{"compound": "K3AgZr2Se6", "space_group": "C2/m", "method": "r2SCAN+rVV10", "formation energy [eV/atom]": -1.40}